NiGaSb (space group F-43m) by r²SCAN -> average Bader volume of Ni 13.9 Å3, average Bader volume of Ga 15.5 Å3, average Bader volume of Sb 23.5 Å3